First-principles data

Crystal, Space group, Functional, Incompressibility [GPa]
tetragonal Zn2V6N, "P4/mmm, No. 123", SevenNet-0 (machine-learned potential), 189
tetragonal Ir3NbV2, "P4/mmm, No. 123", SevenNet-0 (machine-learned potential), 255
orthorhombic Ga2AuBa, "Cmcm, No. 63", PET-OMAD-S (machine-learned potential), 49
tetragonal SnAu, "P4/mmm, No. 123", PBEsol, 92